{"compound": "In4Ga4As4Bi3Sb", "space_group": "No. 160", "method": "LDA+SOC", "remark": "doubtful: it includes the strain energy of another functional's geometry", "alloy formation enthalpy from the R3m parent compounds InGaAsBi and InGaAsSb [meV/atom]": 2.513}
{"compound": "In2Ga2As2BiSb", "space_group": "No. 6", "method": "LDA+SOC", "remark": "doubtful: it includes the strain energy of another functional's geometry", "alloy formation enthalpy from the R3m parent compounds InGaAsBi and InGaAsSb [meV/atom]": 4.005}